Calculated properties

| Compound | Symmetry | Case | Functional | Result |
|---|---|---|---|---|
| LiAgCuTaTe4 | P222 | - | DD-PBE0 | calculated smallest direct gap 2.122 eV |
| monoclinic Ta₂SnO₆ | C2/m | - | DD-RSH-CAM | calculated smallest direct gap 4.171 eV |
| Ti6ZnSn | P4/mmm | - | PET-MAD-S 1.6 (machine-learned potential) | formation energy -0.20 eV per atom |
| orthorhombic MgVO₃ | Cmcm | (100) plane strained biaxially by +0.8% | TASK | calculated band gap 1.63 eV |